Calculated properties

crystal & case & functional & remark & log10 of the uptake rate ratio of Mo(110) to Si$_3$N$_4$ at 250 °C & log10 of the uptake rate ratio of Mo(110) to Si$_3$N$_4$ at 400 °C & log10 of the uptake rate ratio of Mo(110) to Si$_3$N$_4$ at 550 °C \\
\hline
clean Mo(110) vs. a-Si$_3$N$_4$, σ(NH$_2$) = 4.3 nm⁻², σ(NH) = 4.3 nm⁻² & initial uptake of MoCl5 after the inhibitor hexafluoroacetylacetone (enol) (100 Pa; a layer with a one-molecule gap in each cell wherever it stays), at 10 Pa precursor & transition-state theory on r²SCAN+rVV10 (no better than guessing on published processes) & this method missed its lab check on sticking probabilities; first steps on ideal surfaces, not a film's selectivity; one patch of a glass that a learned potential made; the slab has a lower form; this approach missed its lab check on selectivity; uptake on Mo(110) may be too high; uptake on Si3N4 is rough & 3.8 & 4.1 & 4.2 \\